Calculated properties

Formula & Symmetry & Case & Method & Result \\
\hline
In$_5$AlN$_3$Sb$_3$ & Amm2, orthorhombic & - & DFT (PBEsol) & density ρ 6.860 g/cm^3; mean nearest-neighbour distance 2.331 Å; a-axis lattice constant 15.71 Å; lattice constant b 5.301 Å; cell parameter along the c axis 5.862 Å; average N-site bond length (6 nearest neighbors) 2.505 Å \\
Fe$_7$Pd & I4/mmm, tetragonal & - & DFT (PBEsol) & density ρ 8.803 g/cm^3; mean nearest-neighbour distance 2.454 Å; a-axis lattice constant 4.031 Å; cell parameter along the c axis 11.55 Å; average Pd-site bond length (8 nearest neighbors) 2.520 Å \\
Ni$_5$Ir & P4/mmm, tetragonal & - & r2SCAN meta-GGA & density ρ 11.83 g/cm^3; mean nearest-neighbour distance 2.477 Å; a-axis lattice constant 2.562 Å; cell parameter along the c axis 10.38 Å; average Ni-site bond length (12 nearest neighbors) 2.513 Å \\
Co2IrPd & P21/m & - & DFT (PBEsol) & density ρ 13.67 g/cm^3; mean nearest-neighbour distance 2.490 Å; a-axis lattice constant 4.565 Å; lattice constant b 2.633 Å; cell parameter along the c axis 8.571 Å; conventional unit-cell parameter β 100.9 deg \\
Co$_2$NiPt$_3$ & P3m1, trigonal & - & DFT (PBEsol) & density ρ 16.11 g/cm^3; mean nearest-neighbour distance 2.536 Å; a-axis lattice constant 2.670 Å; cell parameter along the c axis 12.72 Å; average Pt-site bond length (12 nearest neighbors) 2.687 Å \\
CaPb$_3$ & Pm$\bar{3}$m, cubic & -1% biaxial strain in the (001) plane & DFT (PBEsol) & density ρ 9.611 g/cm^3; mean nearest-neighbour distance 3.407 Å; shortest center-to-vertex distance in the Pb coordination polyhedron 3.407 Å; d$_{max}$ from Pb to its first coordination shell 3.445 Å; ε$_⊥$ (normal to the (001) plane) 1.219 % \\
InSb$_2$Se$_4$ & Cm, monoclinic & R3m order & rev-vdW-DF2 & density ρ 6.019 g/cm^3; mean nearest-neighbour distance 2.825 Å \\
Mg$_2$ZrGeN$_4$ & P2/m, monoclinic & - & r2SCAN meta-GGA & density ρ 5.280 g/cm^3; mean nearest-neighbour distance 2.147 Å; a-axis lattice constant 5.364 Å; lattice constant b 3.088 Å; cell parameter along the c axis 5.426 Å; conventional unit-cell parameter β 110.0 deg \\